Calculated properties

Within PBE0-D3(BJ)/SMD//B3LYP-D4, the cleavage of the Ga–O bond by H2O2 (O–O bond retained) in water for the GaF2(H2O)-OGa(OH)2(H2O) cluster model of Ga2O3 (3 additional explicit water molecules, 1 M etchant, pathway in which the metal first binds the incoming group) (remark: this method missed its lab check; the change with temperature is unreliable; the metal has fewer neighbors than in many solids, so may react far more easily than its film; the metal may hold too few waters; ωB97M-V's barriers on metals are below measured ones; forms with a further bridge, which can be much lower, were left out) is found to have a log₁₀(k_TST/s⁻¹) per bond (80 °C, [etchant] = 1 M) of 5.9.

the aqueous TaO(OH)2-OTaO(OH)2 + F⁻ reaction (Ta–O cleavage, Ta2O5 cluster model) (+1 explicit H₂O, etchant 1 mol/L, metal coordinates the incoming group first) was studied in r2SCAN-D4/SMD//B3LYP-D4 (remark: this method missed its lab check; the change with temperature is unreliable; the metal has fewer neighbors than in many solids, so may react far more easily than its film; the metal may hold too few waters; with so few waters the barrier may be far off; ωB97M-V's barriers on metals are below measured ones; forms with a further bridge, which can be much lower, were left out), where its log₁₀(k_TST/s⁻¹) per bond (80 °C, [etchant] = 1 M) equals 6.3.

Within PBE0-D3(BJ)/SMD//B3LYP-D4, the aqueous cleavage of the Ge-Ge bond of GeH2-Ge on an edge of a ten-atom cage cut from germanium and capped with H, as on a (100) face (a cluster model of germanium) by F⁻ (3 extra explicit H2O, [etchant] = 1 M, direct route, no adduct) (remark: this method missed its lab check; the change with temperature is unreliable; ωB97M-V's barriers for Ge and SiGe are far above those from measured etch rates) is found to have a log₁₀(k_TST/s⁻¹) per bond (80 °C, [etchant] = 1 M) of -12.4.

wet-chemical oxidation of the Si-C bond of Si(OSiH3)(OH)2-CH3 (low-k organosilicate cluster model) by aqueous HO2⁻ (with 3 extra water molecules treated explicitly, 1 mol L⁻¹ etchant, oxidation via a multistep mechanism) was studied in ωB97M-V/C-PCM//B3LYP-D4 (remark: this method missed its lab check; the change with temperature is unreliable; probably too high, as this functional overestimates saddles with a long O-O bond), where its log₁₀(k_TST/s⁻¹) per bond (80 °C, [etchant] = 1 M) equals -6.0.

the aqueous Si(GeH3)(OH)2-GeH3 + F⁻ reaction (Si–Ge cleavage, SiGe cluster model) (explicit solvation by 2 further H2O, 1 mol dm⁻³ etchant, by an associative mechanism) was studied in PBE0-D3(BJ)/SMD//B3LYP-D4 (remark: this method missed its lab check; the change with temperature is unreliable; ωB97M-V's barriers for Ge and SiGe are far above those from measured etch rates), where its log₁₀(k_TST/s⁻¹) per bond (80 °C, [etchant] = 1 M) equals 7.5.

Within ωB97M-V/C-PCM//B3LYP-D4, the aqueous cleavage of the Si-N bond of Si(NH2)3-NHBH2 (a cluster model of SiBN) by water (helped by H3PO4) (3 further explicit waters, etchant at 1 mol/L, associative path) (remark: this method missed its lab check; the change with temperature is unreliable; probably overstates the barrier, as another protonated group would leave first; ωB97M-V's Si-N barriers are far below those from measured etch rates) is found to have a log₁₀(k_TST/s⁻¹) per bond (80 °C, [etchant] = 1 M) of -5.2 and a log₁₀(k_TST/s⁻¹) per bond (160 °C, [etchant] = 1 M) of -1.7.

Within LC-ωPBE-D3(BJ)/SMD//B3LYP-D4, the O-O-bond-conserving cleavage of the Si-N bond of Si(OH)F2-NHSiH3 by anionic HO2⁻ in water (cluster model of silicon nitride) (explicit solvation by 3 further H2O, 1 mol dm⁻³ etchant, by an associative mechanism) (remark: this method missed its lab check; the change with temperature is unreliable; a deeper minimum may come first, from which it would be higher; ωB97M-V's Si-N barriers are far below those from measured etch rates) is found to have a log₁₀(k_TST/s⁻¹) per bond (80 °C, [etchant] = 1 M) of 6.1.

Within LC-ωPBE-D3(BJ)/SMD//B3LYP-D4, the aqueous cleavage of the Si-H bond of Si-H on the dimer of a nine-atom cage cut from Si(100) and capped with H (a cluster model of silicon) by NH2O⁻ (explicit solvation by 3 further H2O, 1 mol dm⁻³ etchant, by an associative mechanism) (remark: this method missed its lab check; the change with temperature is unreliable) is found to have a log₁₀(k_TST/s⁻¹) per bond (80 °C, [etchant] = 1 M) of -0.8.

Within ωB97M-V/C-PCM//B3LYP-D4, the aqueous cleavage of the Si-C bond of Si(OH)3-CH2F (a cluster model of a low-k film, as made or after a plasma) by OH⁻ (3 further explicit waters, etchant at 1 mol/L, associative path) (remark: this method missed its lab check; the change with temperature is unreliable) is found to have a log₁₀(k_TST/s⁻¹) per bond (80 °C, [etchant] = 1 M) of -1.2.

the aqueous cleavage of the Si-O bond of Si(C(CH3)3)(OH)2-OSiH3 (a cluster model of a low-k film or a silane's monolayer) by H3PO4 (3 further explicit waters, etchant at 1 mol/L, associative path) was studied in PBE0-D3(BJ)/SMD//B3LYP-D4 (remark: this method missed its lab check; the change with temperature is unreliable), where its log₁₀(k_TST/s⁻¹) per bond (80 °C, [etchant] = 1 M) equals -3.4 and its log₁₀(k_TST/s⁻¹) per bond (160 °C, [etchant] = 1 M) equals -2.5.

the cleavage of the Si–Br bond in the Si(SiH3)3–Br cluster model of halogen-etched silicon by HF2⁻ in aqueous solution (explicit solvation by 6 further H2O, 1 mol dm⁻³ etchant, by an associative mechanism) was studied in LC-ωPBE-D3(BJ)/SMD//B3LYP-D4 (remark: this method missed its lab check; the change with temperature is unreliable), where its log₁₀(k_TST/s⁻¹) per bond (80 °C, [etchant] = 1 M) equals 7.2.

Nb-O bond breaking by HCl(aq) in Nb2O5 modeled as a NbO(OH)2-ONbO(OH)2 cluster (via initial addition of the incoming ligand to the metal, 1 M etchant as a preformed complex, 3 added explicit waters) was studied in LC-ωPBE-D3(BJ)/SMD//B3LYP-D4 (remark: this method missed its lab check; the change with temperature is unreliable; the metal has fewer neighbors than in many solids, so may react far more easily than its film; the metal may hold too few waters; ωB97M-V's barriers on metals are below measured ones; forms with a further bridge, which can be much lower, were left out), where its log10 k (Eyring, per bond, k in s⁻¹, 80 °C, 1 M preassociated etchant) equals 7.7.

the aqueous cleavage of the Si-O bond of Si(CH3)2-O in the ring Si(CH3)2O(SiH2O) (a cluster model of a low-k organosilicate) by water (3 additional explicit water molecules, pure water, associative mechanism) was studied in r2SCAN-D4/SMD//B3LYP-D4 (remark: this method missed its lab check; the change with temperature is unreliable), where its decadic logarithm of the Eyring–Polanyi rate per bond in s⁻¹ at 80 °C in neat water equals 4.7 and its decadic logarithm of the Eyring–Polanyi rate per bond in s⁻¹ at 160 °C in neat water equals 4.7.

the aqueous oxidation of the Si-Si bond of Si(SiH3)2F-SiH3 (a cluster model of silicon) by ClO⁻ (3 further explicit waters, etchant at 1 mol/L, multistep oxidation) was studied in ωB97M-V/C-PCM//B3LYP-D4 (remark: this method missed its lab check; the change with temperature is unreliable; rough, as its top isn't a saddle; only the oxidant's O transfer was searched, and its Cl transfer may be much faster), where its log₁₀(k_TST/s⁻¹) per bond (80 °C, [etchant] = 1 M) equals 6.6.

the aqueous cleavage of the Si-O bond of Si(OH)3-OB(OH)3⁻ (a cluster model of borosilicate glass) by F⁻ with NH4⁺ (3 further explicit waters, etchant at 1 mol/L, its parts already together, associative path) was studied in PBE0-D3(BJ)/SMD//B3LYP-D4 (remark: this method missed its lab check; the change with temperature is unreliable), where its log10 k (Eyring, per bond, k in s⁻¹, 80 °C, 1 M preassociated etchant) equals 3.7.

the aqueous cleavage of the Si-Si bond of SiF2-Si on an edge of a ten-atom cage cut from silicon and capped with H, as on a (100) face (a cluster model of silicon) by acid hydrolysis with H3O⁺ (3 further explicit waters, etchant at 1 mol/L, associative path) was studied in ωB97M-V/C-PCM//B3LYP-D4 (remark: this method missed its lab check; the change with temperature is unreliable; rough, as its top isn't a saddle; probably too high, as the hydronium must stay beside the bond), where its log₁₀(k_TST/s⁻¹) per bond (80 °C, [etchant] = 1 M) equals -13.3 and its log₁₀(k_TST/s⁻¹) per bond (160 °C, [etchant] = 1 M) equals -10.5.

the SiF2–NH linkage (Si–N) in the cyclic silicon nitride cluster SiF2NH(SiH2NH) cleaved by water in aqueous solution (3 additional explicit water molecules, pure water, associative mechanism) was studied in r2SCAN-D4/SMD//B3LYP-D4 (remark: this method missed its lab check; the change with temperature is unreliable; ωB97M-V's Si-N barriers are far below those from measured etch rates), where its decadic logarithm of the Eyring–Polanyi rate per bond in s⁻¹ at 80 °C in neat water equals 8.2 and its decadic logarithm of the Eyring–Polanyi rate per bond in s⁻¹ at 160 °C in neat water equals 7.7.

the reaction of H3PO4 with the aluminum silicate model compound Al(OH)2(H2O)-OSi(OH)3 to break the Al–O bond under aqueous conditions (3 additional explicit water molecules, 1 M etchant, pathway in which the metal first binds the incoming group) was studied in ωB97M-V/SMD//B3LYP-D4 (remark: this method missed its lab check; the change with temperature is unreliable; the metal has fewer neighbors than in many solids, so may react far more easily than its film; the metal may hold too few waters; ωB97M-V's barriers on metals are below measured ones; forms with a further bridge, which can be much lower, were left out), where its log₁₀(k_TST/s⁻¹) per bond (80 °C, [etchant] = 1 M) equals 6.1.

the aqueous cleavage of the Ga-N bond of Ga(OH)F(H2O)-NHGa(OH)2(H2O) (a cluster model of GaN) by acid hydrolysis with H3O⁺ (3 further explicit waters, etchant at 1 mol/L, hydrolysis) was studied in LC-ωPBE-D3(BJ)/SMD//B3LYP-D4 (remark: this method missed its lab check; the change with temperature is unreliable; the metal has fewer neighbors than in many solids, so may react far more easily than its film; the metal may hold too few waters; ωB97M-V's barriers on metals are below measured ones; forms with a further bridge, which can be much lower, were left out), where its log₁₀(k_TST/s⁻¹) per bond (80 °C, [etchant] = 1 M) equals 2.9 and its log₁₀(k_TST/s⁻¹) per bond (160 °C, [etchant] = 1 M) equals 2.8.

aqueous HF + H3O⁺ attack on the Ge-H bond of the SiGe model cluster Ge(SiH3)3-H (3 more waters included explicitly, 1 mol dm⁻³ etchant with its components already associated, proceeds directly with no adduct) was studied in ωB97M-V/C-PCM//B3LYP-D4 (remark: this method missed its lab check; the change with temperature is unreliable; ωB97M-V's barriers for Ge and SiGe are far above those from measured etch rates), where its log10 k (Eyring, per bond, k in s⁻¹, 80 °C, 1 M preassociated etchant) equals -10.6.

Within PBE0-D3(BJ)/SMD//B3LYP-D4, the Si–O bond-breaking reaction of the OH⁻ anion with the silylated oxide or low-κ film model cluster SiH(CH3)2-OSiH3 in water (explicit solvation by 3 further H2O, 1 mol dm⁻³ etchant, by an associative mechanism) (remark: this method missed its lab check; the change with temperature is unreliable) is found to have a log₁₀(k_TST/s⁻¹) per bond (80 °C, [etchant] = 1 M) of 2.4.

Si-Si scission by HF(aq) (Si model cluster: SiF3-SiH2SiH3) (explicit solvation by 3 further H2O, 1 mol dm⁻³ etchant, by an associative mechanism) was studied in DLPNO-CCSD(T)/CBS//B3LYP-D4 plus ωB97M-V/SMD solvation (remark: this method missed its lab check; the change with temperature is unreliable; B3LYP-D4 and ωB97M-V disagree, so the saddle may be misplaced), where its log₁₀(k_TST/s⁻¹) per bond (80 °C, [etchant] = 1 M) equals -3.1.

the aqueous cleavage of the Si-O bond of Si(NH2)2(OH)-OSiH3 (a cluster model of silicon oxynitride) by HO2⁻ (keeping its O-O bond) (3 further explicit waters, etchant at 1 mol/L, associative path) was studied in ωB97M-V/C-PCM//B3LYP-D4 (remark: this method missed its lab check; the change with temperature is unreliable; probably overstates the barrier, as another protonated group would leave first), where its log₁₀(k_TST/s⁻¹) per bond (80 °C, [etchant] = 1 M) equals 3.5.

Within PBE0-D3(BJ)/SMD//B3LYP-D4, the aqueous oxidation of the Ge-Si bond of GeH2F-SiH3 (a cluster model of SiGe) by peracetic acid (3 further explicit waters, etchant at 1 mol/L, multistep oxidation) (remark: this method missed its lab check; the change with temperature is unreliable; ωB97M-V's barriers for Ge and SiGe are far above those from measured etch rates) is found to have a log₁₀(k_TST/s⁻¹) per bond (80 °C, [etchant] = 1 M) of -1.2.